According to optB88-vdW, CrCu3Te2Se2 (space group Cmm2) has a net magnetic moment of 0.13 μB per atom. According to DFT-PBEsol, Bi2Se3 (space group P21/m) (-4.5% biaxial strain in the (100) plane) has a lowest optical phonon at the zone centre (negative if imaginary) of 38.17 cm⁻¹. According to DFT-PBEsol, Li9NTe3 (space group Pm-3m) has a lowest optical phonon at the zone centre (negative if imaginary) of 91.55 cm⁻¹, a mean electronic relative permittivity of 5.823, a mean lattice thermal conductivity at 300 K of 2.346 W/(m K), a mean lattice thermal conductivity at 300 K with a single isotope of each element of 2.397 W/(m K), a long-wavelength refractive index (mean over directions) of 2.413 and a birefringence (extraordinary less ordinary index) of 0.000. At the DFT (r2SCAN) level, LiAuPbTe2 (space group P2/c) shows a density of 7.382 g/cm³, a mean distance to the nearest neighbour of 2.775 Å, a lattice constant a of 7.768 Å, a lattice constant b of 4.915 Å, a lattice constant c of 7.993 Å and a β of the conventional cell of 100.8 °. According to MS1, RuNi2Al3 (space group P4/mmm) has a volume of 12.3 Å³ per atom. At the hybrid DFT (HSE06) level, InGaAl2Sb4 (space group P-4m2) (at 3 GPa) shows a theoretical band gap of 1.27 eV. According to r²SCAN+D4, SrCaCdI6 (space group P312) has a formation energy of -1.72 eV per atom. According to PBEsol+DMFT, ZrNbGe2Sb2 (space group P4mm) (-1% biaxial strain in the (001) plane) has a largest lasting moment of a d shell in the paramagnet of 0.086 μB, a largest instantaneous moment of a d shell of 1.732 μB and a mass enhancement of the quasiparticles of 1.037. According to r²SCAN+SOC, Sr2CuS3 (space group Immm) has a density of states within about 0.2 eV of the Fermi level of 0.112 states/eV per atom. According to DFT-PBEsol, Hf4InGaN2 (space group P-6m2) has a bulk modulus of 164 GPa. At the DFT-PBEsol level, CaInBr3 (space group Cmcm) shows a formation energy of -1.61 eV per atom. At the MEAM (force field) level, Co2Fe3 (space group C2/m) shows a lowest optical phonon at the zone centre (negative if imaginary) of 97.86 cm⁻¹. At the WC level, Ca2ZnTe2S (space group Immm) shows a volume of 26.5 Å³ per atom. At the MACE-MPA-0 (machine-learned potential) level, LiBa2RuO6 (space group Fm-3m) shows a bulk modulus of 86 GPa. According to DFT-PBEsol, PdAu2Sn4 (space group R-3m) (+1% uniaxial strain along [0001]) has a lowest optical phonon at the zone centre (negative if imaginary) of 28.82 cm⁻¹. At the MS-PBEl level, Ta2WMoC4 (space group P3m1) shows a density of states within about 0.2 eV of the Fermi level of 0.605 states/eV per atom.